Crystal & Space group & Theory & Mean electron mass [m_e] \\
\hline
ZrGeSiO6 & P2, No. 3 & DFT (PBEsol) & 0.80 \\